Computed values

ordered Cs$_{0.6}$Li$_{0.4}$F [I4/mmm] by DFT (r2SCAN) → crystal density 4.49 g/cm^3, energy above the convex hull of competing phases 43 meV/atom, E$_{coh}$ per atom 3.90 eV atom⁻¹
Na3ScF6 [R3] by DFT (r2SCAN) → crystal density 2.83 g/cm^3, E$_{coh}$ per atom 4.77 eV atom⁻¹ [experimental value: Na3ScF6 (β, P21/c): density = 2.87 g/cm³ (X-ray density, X-ray diffraction)]
Li$_{2}$PbF$_{6}$ (lithium hexafluoroplumbate(IV)) [P$\bar{3}$1m] by r2SCAN+rVV10 → crystal density 5.60 g/cm^3, energy above the convex hull of competing phases -79 meV/atom, E$_{coh}$ per atom 3.97 eV atom⁻¹
KCuNb$_{2}$O$_{6}$ [C2/m] by DFT (r2SCAN) → crystal density 4.25 g/cm^3, energy above the convex hull of competing phases 45 meV/atom, E$_{coh}$ per atom 5.90 eV atom⁻¹